TbRu₄Au (F4̄3m, cubic), fixed TbMn₄Au cell / PBEsol / density of states within about 0.2 eV of the Fermi level: 1.929 states/eV per atom / spin polarisation near the Fermi level: -26.26 % / largest spin moment on one atom: 5.951 μB
As₅P₃ (P1, triclinic), P1 ordering, 58% unlike pairs / HSE06+D3(BJ) / calculated band gap: 0.41 eV